DFT results

orthorhombic TaO2I (space group Cmcm)
functional: HSE
computed smallest direct gap: 1.85 eV

tetragonal Cs2TlSbI6 (space group I4/m)
functional: r2SCAN+rVV10
computed smallest direct gap: 1.05 eV

Li7Ge2VO10 (space group Cm)
functional: r²SCAN
computed smallest direct gap: 4.48 eV

rhombohedral GePBr7 (space group R3)
functional: HSE
computed smallest direct gap: 2.26 eV

PrInO3 perovskite
functional: HSE
remark: 4f levels left out
computed smallest direct gap: 4.21 eV

rhombohedral TlTa(BO3)2 (space group R-3)
functional: GGA-PBEsol
computed smallest direct gap: 3.14 eV

Li7Ag2As3 (space group I-4m2)
functional: HSE
computed smallest direct gap: 1.12 eV
crystallographic density Dx: 4.49 g/cm³
decomposition energy (negative if stable): 26 meV/atom

tetragonal LiMnSb (space group P4/nmm)
functional: HSE
computed smallest direct gap: 1.85 eV

chalcopyrite ZnSiAs2 (space group I-42d)
functional: r2SCAN+rVV10
computed smallest direct gap: 1.36 eV
experiment: smallest direct gap = 2.13 eV (chalcopyrite, 300 K, A transition, pseudodirect material)

NaAgBr2 (space group R-3m)
functional: HSE
computed smallest direct gap: 3.65 eV

Cs2Te2 (space group Pbam)
functional: HSE
computed smallest direct gap: 1.92 eV

orthorhombic Ga(NH2)F2 (space group Imm2)
functional: HSE06+D3
computed smallest direct gap: 6.58 eV
crystallographic density Dx: 3.29 g/cm³
decomposition energy (negative if stable): 22 meV/atom

trigonal AlSbI (space group P-3m1)
functional: HSE
computed smallest direct gap: 1.54 eV

half-Heusler TiNiSn (space group F-43m)
functional: HSE
computed smallest direct gap: 1.59 eV

LiCoO2 (space group R3m)
functional: r2SCAN+U
computed smallest direct gap: 2.87 eV

tetragonal Pb2ThO4 (space group P4/mmm)
functional: HSE
computed smallest direct gap: 3.00 eV
crystallographic density Dx: 7.33 g/cm³
decomposition energy (negative if stable): 37 meV/atom

orthorhombic PbTm2Se4 (space group Pnma)
functional: r2SCAN+rVV10
remark: 4f levels left out
computed smallest direct gap: 2.18 eV

tetragonal TlAg2AlSe4 (space group I-4)
functional: HSE
computed smallest direct gap: 1.02 eV

monoclinic CaCl2 (space group C2/m)
functional: HSE
computed smallest direct gap: 6.83 eV
crystallographic density Dx: 1.83 g/cm³
decomposition energy (negative if stable): 45 meV/atom
experiment: CaCl2 (Pnnm): band gap = 10.5 eV (single crystal, XPS and quantum yield); CaCl2 (hydrophilite, Pnnm): density = 2.15 g/cm³

triclinic KSeCN (space group P-1)
functional: HSE
computed smallest direct gap: 5.09 eV

monoclinic Tl2HgS2 (space group C2/m)
functional: HSE
computed smallest direct gap: 1.45 eV
computed SOC-corrected band gap: 1.34 eV

RbAcS2 (space group R-3m)
functional: HSE
computed smallest direct gap: 3.87 eV

RbLaO2 (space group R-3m)
functional: HSE
computed smallest direct gap: 4.86 eV

trigonal CaMg2Bi2 (space group P-3m1)
functional: HSE
computed smallest direct gap: 1.12 eV